First-principles data

formula  case  functional  remark  closest bonding distance of adsorbate Co to surface Ti [Å]
dicobalt hexacarbonyl tert-butylacetylene adsorbed on bare TiN(111), ending in Ti  molecularly adsorbed at 0.68 per nm²  rev-vdW-DF2  partly dissociated, with a bond stretched by over 18%; at best metastable, as a reacted form is lower in r2SCAN+rVV10  2.57